DFT results

- triclinic Sc10MnRu (P-1): HSE06 formation energy 0.0 eV/atom
- cubic BaSrScTiO6 (F-43m): PBEsol D(E) averaged from about 0.2 eV below to about 0.2 eV above EF 0.611 states/eV per atom